First-principles data

Mo (110), bare, reaction [C4H9O3P]H* + Ru(EtCp)2 → [C4H9O3P]Ru(EtCp)* + EtCpH (Ru(EtCp)2 = bis(ethylcyclopentadienyl)ruthenium) at a full inhibitor layer of butylphosphonic acid (bound by BuPO3H2 → PC4H10O3* + ½ H2; 5.9 per nm²), less one molecule per cell,, 1.54 nm² cell, gas at 10 Pa
functional: transition-state theory on rev-vdW-DF2//r2SCAN+rVV10
remark: not checked against measurements; from a constrained structure, not a true saddle; the reference layer relaxed to a lower form; with estimated vibrations
log10[k(250 °C)/s⁻¹] for the adsorbed precursor state reacting: -50.6

AlY [Cmcm], antisite mixing between the sublattices, long-range order parameter 0.00, where 1 is ordered and 0 random
functional: DFT-PBEsol
remark: even the perfect host changes shape in PBEsol, so it may not keep this structure; the lattice partly rebuilt itself on relaxing; a cell changed shape, which a film might not allow
minimum interatomic distance r_min for Al-Al pairs: 2.47 angstrom
d_min(Al–Y): 2.79 angstrom
minimum interatomic distance r_min for Y-Y pairs: 2.93 angstrom

the reaction 6 Al(CH3)3(g) + 1/2 [ScI3]2(g) → Al3Sc(s) + 3 AlI(g) + 18 CH3(g)
functional: ωB97M(2) with measured sublimation enthalpies and rev-vdW-DF2's formation energy of the solid
remark: the same calculation in ωB97M-V missed its lab check
ΔH_rxn(298 K): 36.17 eV

bare C54 TiSi2(001) surface, reaction Hf(NMe2)4 → Hf(NMe2)3* + NMe2* (Hf(NMe2)4 = tetrakis(dimethylamido)hafnium) at a full inhibitor layer of trimethoxy(propyl)silane (bound by Si(nPr)(OMe)3 → SiC5H13O2* + CH3O*; 1.3 per nm²), less one molecule per cell,, 1.57 nm² cell, gas at 10 Pa
functional: transition-state theory on rev-vdW-DF2//r2SCAN+rVV10
remark: not checked against measurements; the product can fall back, so it assumes a further step that takes 1 s; the slab has a lower form; with estimated vibrations
log10 of the net rate per site in s⁻¹ at 150 °C, ignoring competing reactions: -1.8
log10 of the net rate per site in s⁻¹ at 250 °C, ignoring competing reactions: -1.2
log10 of the net rate per site in s⁻¹ at 350 °C, ignoring competing reactions: -0.8

gas-phase reaction SiCl3OH → SiCl3O + H
functional: ωB97M-V//PBE0-D3(BJ)
remark: not checked against measurements
enthalpy of reaction at 298 K: 511.4 kJ mol⁻¹

monoclinic ZrO2 [P21/c], vacancy of Zr, net spin 1 μB at charge -3 and 0 μB at charge -4
functional: DD-r2SCAN + one-dimensional multiphonon theory with HSE06 coupling
remark: one charge is never the lowest (negative U); the carrier changes its orbital on the way; the host also self-traps holes; from an extrapolated curve; near or past the s-wave limit, so it only shows fast capture; such values missed their lab check badly, and real capture can be far faster
hole trapping cross-section at room temperature, direct multiphonon mechanism, trap charge -4 before capture: 1.3e-14 cm²

4H-CSi [P63mc], nearest-neighbor Te_Si–Va_Si pair, in the lowest form on its migration path
functional: DFT-HSE06
remark: a rival form or path lies close; the supercell may bias an open shell's anisotropy; not checked against measurements
algebraically smallest eigenvalue of P_ij, the elastic dipole tensor, in the +1 charge state with E_F at the valence-band edge (positive if the crystal expands): -18.4 eV
intermediate principal value of the elastic dipole tensor (positive = expansive) for charge state +1, Fermi level at the VBM: 1.7 eV
largest eigenvalue of the defect force-dipole tensor at charge +1, with the Fermi level at the valence band edge (positive when the defect expands the lattice): 11.8 eV

wurtzite AlN [P63mc], Ru_Al center, charge +1, no free-carrier scattering, 1e20 defects/cm³, averaged over directions
functional: PBEsol (partly with r2SCAN force constants) + T-matrix and Boltzmann transport
remark: the same calculation in r2SCAN missed its lab check on dopants that give free carriers; the defect's scattering is probably a little low; from a small supercell, whose images affect the defect strongly
lattice thermal conductivity suppression (1 − κ_L/κ_L,0) at room temperature: 63 %
added lattice thermal resistivity Δ(1/κ_L) at room temperature: 5.4 m K/kW

interstitially dissolved B at the (111) twin boundary in NiSi of MnP type, one solute atom per 1.14 nm²
functional: DFT-r2SCAN
remark: not checked against measurements; the cut leaves faces that lie above the crystal's plain ones
ΔW_sep per solute atom (Rice-Wang), as-cleaved solute site, negative for embrittlement: 0.92 eV
work of separation with solute minus that without, per area (solute not moved to another surface site after cleavage): 0.13 J/m²
free-surface segregation energy of an interstitial solute in bulk NiSi, solute at its post-cleavage position without relocation (negative if favourable): -0.85 eV

Pd adatom defect on a suspended 1T-HfS2 monolayer
functional: r2SCAN+rVV10
remark: depends on the cell's size; such values missed their lab check
(2+/1+) level relative to the valence band maximum: -0.39 eV
(2+/1+) level's depth below the conduction band minimum: 2.02 eV
ε(+2/+1) − E_vac: -7.10 eV

non-polar orthorhombic (Pbcn) HfO2 with Lu on 12.5% of the cation sites and Ta on 12.5% of the cation sites, stress-free, one quasi-random Hf24Lu4Ta4O64 cell
functional: r2SCAN+rVV10
remark: not checked against measurements
ΔE relative to the polar Pca2_1 phase: 47.6 meV per formula unit

ZrSiO4 [I41/amd], vacancy of Zr, in its lowest form at each charge
functional: DD-r2SCAN
remark: a doubtful state; not checked against measurements
algebraically smallest eigenvalue of P_ij, the elastic dipole tensor, in the -4 charge state with E_F at the valence-band edge (positive if the crystal expands): 16.9 eV
intermediate principal value of the elastic dipole tensor (positive = expansive) for charge state -4, Fermi level at the VBM: 16.9 eV
largest eigenvalue of the defect force-dipole tensor at charge -4, with the Fermi level at the valence band edge (positive when the defect expands the lattice): 27.9 eV

transition state for the gas-phase silylation reaction IrCl3 + SiH4 → Ir(SiH3)Cl2 + HCl, triplet path, step 1 of 2
functional: ωB97X-D3(BJ)
distance between the H and Cl atoms that become bonded in the reaction: 2.54 angstrom
Mayer bond order of the new H–Cl bond made by the reaction: 0.00

P21/c HfO2 with 6.25% of the cations replaced by La and 6.25% by Ta, clamped to the polar phase's (001) plane at -2% biaxial strain, in its own lowest orientation, one quasi-random Hf28La2Ta2O64 cell
functional: DFT (LDA)
remark: not checked against measurements
⟨ε^S⟩, static relative permittivity: 18.0
static ε^S_33 in the film frame, long axis along the normal and twofold axis in the plane: 15.2
ε_∞ (mean): 5.10
smallest principal component of the clamped static dielectric tensor: 15.0
intermediate principal component of the static permittivity tensor (clamped): 18.8
greatest principal value of the static relative permittivity tensor at zero strain change: 20.2

cyclo-[CH2CH2CH2CH2CH2CH] on Al-terminated Al3Ti(110)
functional: rev-vdW-DF2
remark: this method missed its lab check
formation energy relative to CH4(g) and H2(g): 4.10 eV

single W adatom on 1 ML pseudomorphic Zn/Cu(111)
functional: r2SCAN+rVV10
remark: the adatom is metastable, as it's lower once it enters or rearranges the surface; functionals disagree on its spin; the added element's arrangement is assumed
shortest interatomic distance to Zn at the equilibrium adsorption site (lowest in energy): 2.36 angstrom
vertical distance above the outermost atom of the clean surface, at the minimum-energy site: 1.72 angstrom
Bader charge at the lowest-energy site: 0.06 e
absolute value of the Hirshfeld-projected spin moment on the adatom, most stable site: 1.83 Bohr magnetons